Simulation summary

According to r²SCAN, W diffusion along the Σ5 (001) twist grain boundary in bcc Mo (remark: this method missed its lab check) has an energy change on segregation from the lowest-energy site in bulk Mo (negative if energetically favourable) of 0.03 eV.